r²SCAN gives Va_O-F_O in HZO (HfZrO₄) in #7 (polar orthorhombic polymorph, Hf/Zr ordered on alternate (001) planes, net charge +1, on O sites with coordination shells [2 Hf at 2.12–2.24 Å + 2 Zr at 2.15–2.26 Å] and [2 Hf at 2.04–2.13 Å + 1 Zr at 2.17 Å]) (remark: such values missed their lab check) a defect-induced change in the 1s binding energy of one oxygen atom 3.7 Å from the center of the defect (initial-state model, relative to the perfect crystal) of 0.20 eV, a defect-induced change in the 1s binding energy of one oxygen atom 4.0 Å from the center of the defect (initial-state model, relative to the perfect crystal) of 0.25 eV, a defect-induced change in the 1s binding energy of one oxygen atom 4.1 Å from the center of the defect (initial-state model, relative to the perfect crystal) of 0.24 eV, a defect-induced change in the 1s binding energy of one oxygen atom 4.6 Å from the center of the defect (initial-state model, relative to the perfect crystal) of 0.30 eV and a defect-induced change in the 1s binding energy of one oxygen atom 5.8 Å from the center of the defect (initial-state model, relative to the perfect crystal) of 0.26 eV.
r²SCAN predicts that Sn_Si-As_Si in α-quartz silica in #154 (q = +1) (remark: such values missed their lab check) has an initial-state O 1s core-level binding-energy shift relative to the perfect crystal (single atom 3.1 Å from the defect center, lower value of the 2 inequivalent sites at that distance) of 0.97 eV, an initial-state chemical shift of the oxygen 1s binding energy, referenced to the perfect lattice, for the atom with the higher value of 2 distinct kinds lying 3.1 Å from the centre of the defect of 1.07 eV, a defect-induced change in the 2p binding energy of one silicon atom 3.5 Å from the center of the defect (initial-state model, relative to the perfect crystal) of 1.24 eV, a defect-induced change in the 2p binding energy of one silicon atom 3.6 Å from the center of the defect (initial-state model, relative to the perfect crystal) of 0.60 eV, a defect-induced change in the 2p binding energy of one silicon atom 3.9 Å from the center of the defect (initial-state model, relative to the perfect crystal) of 1.21 eV and a defect-induced change in the 2p binding energy of one silicon atom 4.0 Å from the center of the defect (initial-state model, relative to the perfect crystal) of 0.54 eV.
r²SCAN gives Se on O's site in bixbyite In2O3 in Ia-3 (charge 0) (remark: such values missed their lab check) a defect-induced change in the 1s binding energy of one oxygen atom 2.8 Å from the center of the defect (initial-state model, relative to the perfect crystal) of -0.22 eV, a defect-induced change in the 1s binding energy of one oxygen atom 2.9 Å from the center of the defect (initial-state model, relative to the perfect crystal) of -0.09 eV, a mean O 1s BE shift vs. defect-free bulk in the initial-state approximation (2 atoms 3.1 Å from the defect centre, lower-valued of 2 groups at this distance) of -0.15 eV, an initial-state chemical shift of the oxygen 1s binding energy, referenced to the perfect lattice, for the atom with the higher value of 2 distinct kinds lying 3.1 Å from the centre of the defect of 0.00 eV, a defect-induced change in the 1s binding energy of one oxygen atom 3.2 Å from the center of the defect (initial-state model, relative to the perfect crystal) of -0.04 eV and a defect-induced change in the 1s binding energy of one oxygen atom 3.3 Å from the center of the defect (initial-state model, relative to the perfect crystal) of -0.12 eV.
r²SCAN gives Cl on O's site next to interstitial H in monoclinic ZrO2 in P21/c (charge +2, on the O site with 3 Zr at 2.05 to 2.16 Å) (remark: such values missed their lab check) a defect-induced change in the 1s binding energy of one oxygen atom 0.9 Å from the center of the defect (initial-state model, relative to the perfect crystal) of 1.65 eV, a defect-induced change in the 1s binding energy of one oxygen atom 2.6 Å from the center of the defect (initial-state model, relative to the perfect crystal) of 0.39 eV, a defect-induced change in the 1s binding energy of one oxygen atom 2.9 Å from the center of the defect (initial-state model, relative to the perfect crystal) of 0.55 eV, a mean initial-state O 1s binding energy shift of 2 atoms at 3.2 Å from the defect centre, relative to the pristine crystal of 0.36 eV, a defect-induced change in the 1s binding energy of one oxygen atom 3.3 Å from the center of the defect (initial-state model, relative to the perfect crystal) of 0.60 eV and a defect-induced change in the 1s binding energy of one oxygen atom 3.6 Å from the center of the defect (initial-state model, relative to the perfect crystal) of 0.33 eV.
r²SCAN gives an Os_Sn center in rutile tin dioxide (q = +2) (remark: such values missed their lab check) a mean initial-state O 1s binding energy shift of 2 atoms at 1.9 Å from the defect centre, relative to the pristine crystal of 2.14 eV, a mean initial-state O 1s binding energy shift of 4 atoms at 2.0 Å from the defect centre, relative to the pristine crystal of 1.58 eV, a mean initial-state O 1s binding energy shift of 4 atoms at 3.6 Å from the defect centre, relative to the pristine crystal of 0.58 eV and a mean initial-state O 1s binding energy shift of 2 atoms at 4.6 Å from the defect centre, relative to the pristine crystal of 0.84 eV.
r²SCAN predicts that Si_Al-Cl_O in corundum (alumina) (q = 0) (remark: such values missed their lab check) has a mean initial-state O 1s binding energy shift of 2 atoms at 1.7 Å from the defect centre, relative to the pristine crystal of 0.87 eV, a defect-induced change in the 1s binding energy of one oxygen atom 2.2 Å from the center of the defect (initial-state model, relative to the perfect crystal) of 0.88 eV, a mean initial-state O 1s binding energy shift of 2 atoms at 2.4 Å from the defect centre, relative to the pristine crystal of -1.12 eV, a defect-induced change in the 1s binding energy of one oxygen atom 2.8 Å from the center of the defect (initial-state model, relative to the perfect crystal) of 0.17 eV, a defect-induced change in the 1s binding energy of one oxygen atom 3.4 Å from the center of the defect (initial-state model, relative to the perfect crystal) of -0.29 eV and a mean initial-state O 1s binding energy shift of 2 atoms at 3.7 Å from the defect centre, relative to the pristine crystal of -0.39 eV.
r²SCAN gives La on Hf's site in monoclinic HfO2 in P21/c (charge -1) (remark: such values missed their lab check) a defect-induced change in the 1s binding energy of one oxygen atom 2.2 Å from the center of the defect (initial-state model, relative to the perfect crystal) of -0.46 eV, an initial-state O 1s core-level binding-energy shift relative to the perfect crystal (single atom 2.3 Å from the defect center, lower value of the 2 inequivalent sites at that distance) of -0.60 eV, an initial-state chemical shift of the oxygen 1s binding energy, referenced to the perfect lattice, for the atom with the higher value of 2 distinct kinds lying 2.3 Å from the centre of the defect of -0.38 eV, a mean O 1s BE shift vs. defect-free bulk in the initial-state approximation (3 atoms 2.4 Å from the defect centre, lower-valued of 2 groups at this distance) of -0.45 eV, an initial-state chemical shift of the oxygen 1s binding energy, referenced to the perfect lattice, for the atom with the higher value of 2 distinct kinds lying 2.4 Å from the centre of the defect of -0.32 eV and a defect-induced change in the 1s binding energy of one oxygen atom 3.6 Å from the center of the defect (initial-state model, relative to the perfect crystal) of -0.10 eV.
r²SCAN gives an In_Ga center in IGZO (InGaZnO₄) in #10 (net charge 0, row-wise ordering of Ga and Zn atoms) (remark: such values missed their lab check) a mean O 1s BE shift vs. defect-free bulk in the initial-state approximation (3 atoms 2.1 Å from the defect centre, lower-valued of 2 groups at this distance) of -0.05 eV, an initial-state chemical shift of the oxygen 1s binding energy, referenced to the perfect lattice, for the atom with the higher value of 2 distinct kinds lying 2.1 Å from the centre of the defect of 0.11 eV, a defect-induced change in the 1s binding energy of one oxygen atom 2.2 Å from the center of the defect (initial-state model, relative to the perfect crystal) of 0.09 eV, a mean initial-state O 1s binding energy shift of 4 atoms at 4.0 Å from the defect centre, relative to the pristine crystal of -0.11 eV and a defect-induced change in the 1s binding energy of one oxygen atom 4.1 Å from the center of the defect (initial-state model, relative to the perfect crystal) of -0.09 eV.
r²SCAN predicts that a Bi_Ga center in β-gallium oxide (Ga site (6 × O, 1.94–2.07 Å), q = +2) (remark: such values missed their lab check) has an O 1s binding-energy shift from the defect-free crystal in the initial-state approximation (average of 3 atoms 2.1 Å from the defect center, 3rd highest shift of 3 distinct groups at that distance) of 1.50 eV, an O 1s BE shift vs. defect-free bulk in the initial-state approximation (single atom 2.1 Å from the defect centre, 2nd highest in value of 3 environments at this distance) of 1.61 eV, an oxygen 1s initial-state chemical shift in binding energy, referenced to the perfect host and averaged over the 2 atoms in the highest-valued of 3 distinct sets located 2.1 Å from the centre of the defect of 1.79 eV, a defect-induced change in the 1s binding energy of one oxygen atom 3.3 Å from the center of the defect (initial-state model, relative to the perfect crystal) of 0.90 eV and a defect-induced change in the 1s binding energy of one oxygen atom 3.4 Å from the center of the defect (initial-state model, relative to the perfect crystal) of 0.78 eV.